First-principles data

Compound  System  Theory  Remark  Lowest eigenvalue of ε(0)  Middle eigenvalue of ε_static  Largest principal static dielectric constant
(Zn, W) co-doped rutile TiO₂ with 1 Zn and 1 W on Ti sites in 8 formula units  lowest arrangement found, stress-free, space group P1, the ideal rutile cell's axes a ≤ b, single domain at 0 K and fixed strain  DFT (PBEsol)  the same calculation in r2SCAN+rVV10 missed its lab check; a very soft mode makes the permittivity uncertain along one axis; functionals give different space groups; the cell is polar, so this may be a frozen ferroelectric's response; undoped rutile TiO2 comes out much too soft  87.4  95.5  465
(Al, V) co-doped rutile TiO₂ with 1 Al and 1 V on Ti sites in 16 formula units  lowest arrangement found, stress-free, space group Cm, the ideal rutile cell's axes a ≤ b, single domain at 0 K and fixed strain  DFT (PBEsol)  the same calculation in r2SCAN+rVV10 missed its lab check; the cell is polar, so this may be a frozen ferroelectric's response; undoped rutile TiO2 comes out much too soft  139  219  301
perovskite PbTiO3  (001) film at +3% biaxial strain, space group Pmc21, pseudocubic axes a ≤ b, single domain at 0 K and fixed strain  DFT (PBEsol)  the same calculation in r2SCAN+rVV10 missed its lab check; functionals give different space groups; the cell is polar, so this may be a frozen ferroelectric's response  28.7  84.3  112
TiO₂:Si (rutile, 1 Si_Ti in 8 f.u.)  (110) film at -2% biaxial strain, space group C2/m, the ideal rutile cell's axes a ≤ b, single domain at 0 K and fixed strain  DFT (PBEsol)  the same calculation in r2SCAN+rVV10 missed its lab check; for one orientation of the dopants; undoped rutile TiO2 comes out much too soft  40.8  58.9  64.3
oxygen-deficient Mg-doped rutile TiO₂ (1 Ti-site Mg and 1 O vacancy in 8 f.u.)  lowest arrangement found, (001) film at -2% biaxial strain, space group Cm, the ideal rutile cell's axes a ≤ b, single domain at 0 K and fixed strain  DFT-LDA  the same calculation in r2SCAN+rVV10 missed its lab check; the cell is polar, so this may be a frozen ferroelectric's response; undoped rutile TiO2 comes out much too soft  54.5  66.6  76.1
rutile TiO2 with 1 Al for Ti and 1 Ta for Ti in 8 formula units  lowest arrangement found, (101) film clamped to the lattice of RuO2, space group P1, the ideal rutile cell's axes, single domain at 0 K and fixed strain  DFT-LDA  the same calculation in r2SCAN+rVV10 missed its lab check; for one orientation of the dopants; undoped rutile TiO2 comes out much too soft  69.6  83.4  142